DFT results

Q: What does r²SCAN-L give for the Hg_Cd defect (site 5 of 6) in ordered CdS0.5Se0.5 in Pmm2 (sublattice concentration 1/16) (remark: doubtful: it includes the strain energy of another functional's geometry)?
A: The substitution energy is 1.18 eV.

Q: What does HSE06 give for ordered Mg0.75Zn0.25Au(110) surface in P4/mmm (film thickness 6.9 Å) (remark: doubtful: it includes the strain energy of another functional's geometry)?
A: The surface energy is 0.85 J/m².

Q: What does PET-OMAD-S (machine-learned potential) give for SnCd2HgS4 in I-4 (remark: doubtful: the cell and its end members may not have kept one structure)?
A: The energy of mixing from SnHg3S4 and SnCd3S4 in the I-42m structure is 1.991 meV/atom.

Task: estimate the r²SCAN result for PdAu4Ag3(100) surface in I4/mmm (film thickness 10.1 Å).
Answer: work function 4.76 eV

Task: estimate the r²SCAN+D3(BJ) result for AuGaBrI3 in P1.
Answer: bulk modulus 10 GPa

Q: What does PBEsol+DMFT give for the Ta_Mo defect (site 2 of 2) in WMo2VSe8 in P3m1 (sublattice concentration 1/6)?
A: The largest lasting moment of a d shell in the paramagnet is 0.591 μB and the largest instantaneous moment of a d shell is 1.878 μB.

Q: What does PBEsol give for Se substituting for N in Zr6NO in R-3 (1 in 4)?
A: The substitution energy is 2.61 eV.

Task: estimate the MS1 result for MgPb2S3(11-20) surface in P-3m1 (film thickness 12.0 Å) (remark: doubtful: the cells may differ in a second way, such as a distortion that only some of them made, so their differences needn't come from the stated change).
Answer: ionization energy 5.05 eV

Q: What does SevenNet-l3i5 (machine-learned potential) give for a neutral C vacancy (site 3 of 7) in Hf3Nb3TiC7 in Cm (42-atom cell, from the pure elements)?
A: The formation energy is 0.82 eV.

Task: estimate the HSE06 result for TaMoSi in Ima2 (remark: doubtful: it includes the strain energy of another functional's geometry).
Answer: formation energy -0.51 eV per atom

Q: What does LDA give for the (100) surface of Au3Ag2In2 in C2/m (11.8 Å film)?
A: The work function is 4.63 eV.

Task: estimate the MVS result for LiRaAgAs2(100) surface in I-4m2 (film thickness 9.2 Å).
Answer: ionization energy 2.79 eV

Task: estimate the r²SCAN result for Ti2CoAu in P21/m.
Answer: lattice constant a 5.376 Å, lattice constant b 4.223 Å, lattice constant c 6.027 Å, density 9.626 g/cm³, mean distance to the nearest neighbour 2.443 Å and mean distance from Ti to its 6 nearest neighbours 2.643 Å

Q: What does PBEsol give for Ag4Sn2Se5(10-11) surface in R-3m (film thickness 3.6 Å)?
A: The surface energy is 0.32 J/m².

Task: estimate the SCAN result for a two-dimensional structure of gallium(II) selenide.
Answer: ionization energy 5.98 eV

Q: What does r²SCAN+SOC give for the Ge_C defect (next to 6 Ti) in Ti3TaC2 in R-3m (sublattice concentration 1/8)?
A: The density of states within about 0.4 eV of the Fermi level is 0.680 states/eV per atom.